Calculated properties

r2SCAN+U run on Ni₅Nb₃O₁₂ (R3) finished: computed direct gap E_g^dir = 0.31 eV
DFT (r2SCAN) run on ordered Na₀.₂₅Li₀.₇₅MgSbO₄ (I4̄2d) finished: mass per unit volume = 4.54 g/cc, E_compound − E_competing phases = 19 meV atom⁻¹, cohesive energy (E_coh) = 4.60 eV atom⁻¹
DFT (r2SCAN) run on alpha-AgGaO2 (R-3m) finished: shear modulus G = 48 GPa, Young modulus = 132 GPa
DFT (r2SCAN) run on TiSiO4 (Pnma) finished: net magnetic moment μ = 0.00 μB/atom
the study of adsorption in HSE06 (starting from r2SCAN's structures) run on Sc₂SiAs (001) (I4₁/amd) finished: DFT-HSE06 adsorption energy of atomic oxygen = 0.31 eV
DFT (r2SCAN) run on CsSc₂Se₃ (P3̄m1) finished: computed bandgap energy = 0.00 eV
r2SCAN+rVV10 run on KCa₁₁Sb₆ (I4/mmm) finished: net magnetic moment μ = 0.00 μB/atom
an independent-particle absorption spectrum with spin-orbit coupling (r2SCAN, with HSE06's shift) run on LaTa₃W₂MoS₁₂ (P2₁/m), gap: HSE06, wavelength: 343, thickness: 500 finished: computed energy of the absorption threshold above the fundamental gap, including spin–orbit interaction = 0.26 eV, n(343 nm) with SOC = 3.03, double refraction at a wavelength of 343 nm with spin-orbit effects included = 0.137